Computed values

compound	symmetry	case	theory	remark	result
atomic Xe (one atom) on free-standing graphene with a single-ring hexavacancy lined by 6 O atoms in place of its rim carbons	-	-	transition-state theory on HSE06-D3(BJ) on r²SCAN+rVV10 geometries	not checked against measurements; rough, by a factor of ten or more; no tunnelling	log10 of the permeation rate per pore in s⁻¹ from the gas at 1 bar and 25 °C -17.5; log10 of the permeation rate per pore in s⁻¹ from the gas at 1 bar and 400 °C -4.6
reaction Mo(C6H6)* → Mo* + C6H6* on Mo(110) precovered with 4.5 CN per nm²	-	1.12 nm² cell	RPBE//rev-vdW-DF2	the layer rearranges into a higher form than its reference, and a lower one may exist; the clean surface was searched harder than the layer; only an estimate, as no saddle converged; it binds differently on the clean surface	ΔE$_a$,app (covered − clean), with gas-phase reference states 1.77 eV
low-density amorphous InGaZnO$_4$ (4.75 g/cm³)	-	O atom (bonded to 2 In and 1 Ga; to 2 In and 2 Ga without the defect; 2.81 Å from the defect) at an O vacancy (charge +2; the missing O was bonded to 1 In, 1 Ga and 1 Zn; nearest metals In at 2.4 Å, Zn at 2.5 Å, Ga at 3.0 Å, Ga at 3.4 Å and Zn at 3.8 Å)	r2SCAN	such values missed their lab check; a learned potential made the glass; includes a lasting rearrangement of the glass	¹⁷O QCC (C_Q) 4.38 MHz; EFG tensor asymmetry 0.06
gaseous GaMe2(OPh)	-	name: dimethyl(phenoxo)gallium	binary-encounter-Bethe (BEB) theory on Hartree-Fock orbitals with an ωB97M-V threshold	not checked against measurements	k$_{iz}$ (Maxwellian, T$_e$ = 2 eV) 8.2e-16 m³/s; k$_{iz}$ (Maxwellian, T$_e$ = 3 eV) 5.4e-15 m³/s; k$_{iz}$ (Maxwellian, T$_e$ = 5 eV) 3.1e-14 m³/s; k$_{iz}$ (Maxwellian, T$_e$ = 10 eV) 1.5e-13 m³/s
amorphous SiOCN network in which 11% of the atoms are hydrogen (simulation cell Si$_{40}$O$_{40}$N$_{18}$C$_{10}$H$_{14}$)	-	reaction Si-N + HCl → Si-Cl + H-N of one molecule with one Si-N bond, at one 1.69 Å bond picked for a low transition state, with the attacked Si bonded to 2 O and 2 N, and the leaving N to 1 H and 2 Si at angles of 117° and 135° to the bond	rev-vdW-DF2 on r²SCAN+rVV10 geometries	not checked against measurements; the glass is a bond-switching model	ΔE(free molecule + empty glass → pre-reaction complex) -0.55 eV
Mo(C$_6$H$_6$)* on a-Al$_2$O$_3$ (7.2 OH/nm², formed via Mo(C$_6$H$_6$)$_2$ → Mo(C$_6$H$_6$)* + C$_6$H$_6$)	-	reaction Mo(C6H6)* + H2 → MoH(C6H6)* + H* (with that H on an atom that held the fragment), 1.11 nm² cell, gas at 10 Pa	transition-state theory on optB88-vdW//r²SCAN+rVV10	not checked against measurements; a lower path may exist; one patch of a glass that a learned potential made; the precursor's own reaction is doubtful; the product can fall back, so it assumes a further step that takes 1 s; the saddle may be that of another motion; the slab has a lower form; with estimated vibrations	common logarithm of the net per-site reaction rate in s⁻¹ at 150 °C, competition from other reactions ignored -21.4; common logarithm of the net per-site reaction rate in s⁻¹ at 250 °C, competition from other reactions ignored -19.5; common logarithm of the net per-site reaction rate in s⁻¹ at 350 °C, competition from other reactions ignored -18.2; common logarithm of the net per-site reaction rate in s⁻¹ at 450 °C, competition from other reactions ignored -17.2
gas-phase reaction Al(N(CH3)2)2(EtCp) → Al(cyclo[C(CH2)CHCHCHCH])(N(CH3)2)2 + CH3	-	-	a collision-limit estimate on PBE0-D3(BJ) with Lindemann falloff	not checked against measurements	upper-limit log10 k (k in s⁻¹) at 300 °C with 100 Pa of N$_2$ as bath gas -8.7
few-layer MoS$_2$ (5 layers, AbA BaB AcA BaB AbA stacking order)	-	sites lettered from the bottom, anions in capitals	rev-vdW-DF2 with spin-orbit coupling	not checked against measurements	E$_{CBM}$ at wave vector 0.53 × ΓK w.r.t. the vacuum above the top surface -4.586 eV; share of the CBM partial charge density in layer 1 from the bottom 10 %; share of the CBM partial charge density in layer 2 from the bottom 28 %; share of the CBM partial charge density in layer 3 from the bottom 23 %; share of the CBM partial charge density in layer 4 from the bottom 28 %; share of the CBM partial charge density in layer 5 from the bottom 10 %
tungsten mononitride	Pm-3m	diffusion of interstitial cobalt	RPBE on r²SCAN geometries	not checked against measurements; a lower path may be missing	migration barrier in all three dimensions 5.29 eV; solution energy at the highest saddle point, relative to bulk Co 6.54 eV
HfF$_4$(100)	-	ligand transfer F* + Hhfac → hfac* + HF, which hands hfac to a top Hf atom (originally bonded to 6 F), 1.52 nm² cell	HSE06-D3(BJ)//r²SCAN+rVV10	r2SCAN+rVV10 missed its lab check on barriers	activation energy from the adsorbed state 0.62 eV; transition-state energy vs. reactants at infinite separation -0.63 eV; reverse barrier from the adsorbed products 0.36 eV; overall activation energy with desorption included, taken as the largest climb from any state to a later one 0.63 eV
surface step BH$_2$OC(CF$_3$)(CHC(CF$_3$)(O))* → BHOC(CF$_3$)(CHC(CF$_3$)(O))* + H* on the Ir(211) surface	-	-	rev-vdW-DF2	this method missed its lab check; the barrier may be far too high, as the path may not begin at the reactant's lowest pose	E$_{TS}$ − E(gas-phase reactant) -2.30 eV
hydroxylated m-ZrO$_2$(-111) at a bridging OH coverage of 4.5 nm⁻²	-	surface Zr atom (bonded to 6 O, and to O of the adsorbate; 1.6 Å below the adsorbate-free surface's top heavy atom) beside the adsorbed product of the step OH* + MeSO3H → O3SMe* + H2O, coverage 0.75 per nm²	r²SCAN ΔSCF on r²SCAN+rVV10 geometries	its lab check passed, but had no case like this; its calibration, in a metal, may not carry over; the product may have lower forms; less sure for a transition metal in a compound	Zr 3d5/2 BE (vs. E$_{vac}$ of the adsorbate-free surface, one-point calibration to experiment) 185.85 eV
AlH$_2$(a) → AlH(a) + H(a) on the Al-terminated (110) face of Al$_3$Ta	-	-	harmonic transition-state theory on rev-vdW-DF2	this method missed its lab check on barriers; the saddle has no imaginary mode on a rigid slab	log10 of the forward rate coefficient in s⁻¹ at 200 °C 6.8; log10 of the forward rate coefficient in s⁻¹ at 300 °C 7.9; log10 of the forward rate coefficient in s⁻¹ at 400 °C 8.8
a-SiCN:H (21 at.% H, Si$_{46}$N$_{32}$C$_{26}$H$_{28}$)	-	reaction Si-C + HF → Si-F + H-C of one molecule with one Si-C bond, at the bond with the lowest transition state found	rev-vdW-DF2 on r²SCAN+rVV10 geometries	barely checked against measurements; the glass is a bond-switching model; this glass's gap and easiest reactions may be those of defects; probably about 0.2 eV too low, to judge by coupled cluster on molecules	activation energy E$_a$ from the lowest-energy pre-reaction state at the bond 0.27 eV
gaseous Si(OMe)	-	name: methoxosilicon	binary-encounter-Bethe (BEB) theory on Hartree-Fock orbitals with an ωB97M-V threshold	not checked against measurements	k$_{iz}$ (Maxwellian, T$_e$ = 2 eV) 1.1e-15 m³/s; k$_{iz}$ (Maxwellian, T$_e$ = 3 eV) 4.6e-15 m³/s; k$_{iz}$ (Maxwellian, T$_e$ = 5 eV) 1.8e-14 m³/s; k$_{iz}$ (Maxwellian, T$_e$ = 10 eV) 7e-14 m³/s
gas-phase reaction Pb(OEt)2 → Pb(OH)(OEt) + C2H4	-	-	PBE0-D3(BJ)	not checked against measurements	heat of reaction at 298 K (ΔH, negative if exothermic) 65.8 kJ/mol; reaction entropy ΔS$_r$ (298 K, 1 bar) 157 J/(mol K)
CH$_2$OH(a) → CHOH(a) + H(a) on the Al-terminated (100) face of RuAl	-	-	harmonic transition-state theory on r²SCAN+rVV10//rev-vdW-DF2	the same calculation in rev-vdW-DF2 missed its lab check on barriers	log10 of the forward rate coefficient in s⁻¹ at 200 °C -6.3; log10 of the forward rate coefficient in s⁻¹ at 300 °C -2.9; log10 of the forward rate coefficient in s⁻¹ at 400 °C -0.5; base-10 logarithm of the per-site reverse rate constant in s⁻¹ at 300 °C and unit coverages 6.6
N_Rh in Rh(100) (site depth 3.7 Å)	-	N relaxes off the site	RPBE on rescaled rev-vdW-DF2 geometries	the same calculation in rev-vdW-DF2 missed its lab check on pure metals	ΔE for host + NH$_3$(g) → host with N in place of one Rh + 3/2 H$_2$(g) + Rh(s) 3.75 eV
α-AlF$_3$(11-20)	-	reaction Al* + 3 F* + 2 Al(CH3)3(g) → Al vacancy + 3 AlF(CH3)2(g) at a top Al atom (originally bonded to 5 F), 1.39 nm² cell	RPBE//r²SCAN+rVV10	r2SCAN+rVV10 missed its lab check on which materials etch	ΔE$_{overall}$ per atom removed 1.66 eV
dissociative electron attachment to gas-phase ZrH$_2$Cl$_2$ yielding Cl⁻ and ZrH$_2$Cl	-	-	r²SCAN-D4//ωB97X-D3(BJ)	not checked against measurements; a structure keeps a stray imaginary mode	thermochemical onset at 0 K 1.67 eV
gaseous GeH(OH)3	-	name: trihydroxygermane	ωB97M-V//ωB97X-D3(BJ)	-	change in cation energy upon geometry optimization from the neutral structure -0.86 eV
bare Ru(0001)	-	bis(cyclopentadienyl)ruthenium adsorbed on a full inhibitor layer of 3-hexyne (bound by hexyne → C6H9* + ½ H2; 3.2 per nm²), 1.57 nm² cell	r²SCAN+rVV10	-	shortest H···H distance between the molecule and an inhibitor 2.18 angstrom; precursor Ru height relative to the top of the undisturbed layer (highest heavy atom) 2.6 angstrom; Bader charge of the adsorbate 0.01 e
LaLuO$_3$ with the perovskite structure	-	(001) film at -1% biaxial strain, space group P21/m	LDA	not checked against measurements	E(strained) − E(stress-free) 12.5 meV per formula unit; avg. in-plane stress (tensile +, compressive −) -2.9 GPa
amorphous SiO$_2$ capacitor with TiN(001) electrodes and 1.7 excess O atoms per nm²	-	O atom (bonded to 2 Si at 1.62 to 1.64 Å with an angle of 142°; 3.5 Å into the amorphous SiO2 from the electrode's outer plane) in a stack	r²SCAN ΔSCF	atoms' shifts narrowly missed their lab check; one small model of the interface; the oxide's binding energies are probably too high	XPS binding energy of O 1s with respect to the Fermi level, calibrated to a single experimental line 532.84 eV
gas-phase oxygen transfer Ru(PhEt) + N2O → RuO(PhEt) + N2	-	PhEt: ethylbenzene	PW6B95-D3(BJ)//ωB97X-D3(BJ) (ωB97X-V for some structures)	the same calculation in ωB97M-V missed its lab check on activation energies; a lower saddle may exist	enthalpy of activation at 298 K (singlet pathway, from separated reactants) -17.2 kJ/mol
an adlayer of atomic N on Al-terminated γ-TiAl(110)	-	1.37 nm² cell	rev-vdW-DF2	not checked against measurements; the surface itself rearranges; lies above a mixture of thinner and denser layers in rev-vdW-DF2	average formation energy per adsorbate at a coverage of 6.6 nm⁻², relative to gas-phase N$_2$ -1.75 eV; average formation energy per adsorbate at a coverage of 8.8 nm⁻², relative to gas-phase N$_2$ -1.65 eV
tetragonal SnO$_2$ (P42/mnm) doped with 8.6×10²⁰ cm⁻³ W (3.12% of the Sn sites)	-	periodic array of neutral dopants, at the undoped r2SCAN lattice, no spin-orbit coupling	LAK on r²SCAN geometries	the same calculation in HSE06 missed its lab check	computed change in E$_g$ on adding as many electrons to the undoped host in jellium -0.001 eV; absorption-edge upshift ΔE (undoped host + jellium, same electron concentration n) 1.239 eV; m*$_{opt}$ (undoped host + jellium, same electron concentration) 0.381 m0; unscreened ħω_p (undoped host, same electron count, jellium background) 1.77 eV
surface reaction SiI(ads) + H(ads) → HI(ads) + Si(ads) on Si-terminated PtSi(011) (lattice parameters b < a < c)	-	-	r²SCAN+rVV10//rev-vdW-DF2	not checked against measurements	reaction energy with each species adsorbed separately 1.84 eV
C2H6 adsorbed on Si-terminated NbSi2(10-12)	-	-	optB88-vdW//rev-vdW-DF2	the same calculation in rev-vdW-DF2 missed its lab check on binding energies	harmonic ΔG$_{ads}$ at 200 °C, 10 Pa 0.66 eV; harmonic ΔG$_{ads}$ at 300 °C, 10 Pa 0.84 eV; harmonic ΔG$_{ads}$ at 400 °C, 10 Pa 1.02 eV
dissociation of adsorbed CHCHCCH into adsorbed CHCCHC and H on Cu(111)	-	-	RPBE//rev-vdW-DF2	-	E$_a$ from the adsorbed reactant 1.76 eV
OH⁻-mediated Si–N bond breaking in the Si(OH)$_3$-NH$_2$ cluster model of silicon nitride in water	-	4 further explicit waters, etchant at 1 mol/L, associative path	LC-ωPBE-D3(BJ)/SMD//B3LYP-D4	this method missed its lab check; the change with temperature is unreliable; ωB97M-V's Si-N barriers are far below those from measured etch rates	common logarithm of the transition-state theory (TST) rate per bond per second in 1 molar etchant at 80 °C 4.3
porous OSG (SiCOH) network of composition Si$_{27}$C$_{18}$O$_{45}$H$_{54}$ with three Si atoms for every two methyl groups	-	one Xe atom, at one cell's lowest site, centred 2.48 Å from the nearest atom of the undisturbed glass, closest contact Xe to H 3.18 Å, at rest	r²SCAN+rVV10	the glass is a bond-switching model	highest harmonic frequency of the guest (host atoms fixed) 40 1/cm; 2nd highest guest harmonic frequency in the frozen-host approximation 30 1/cm; 3rd highest harmonic frequency of the guest (host atoms fixed) 30 1/cm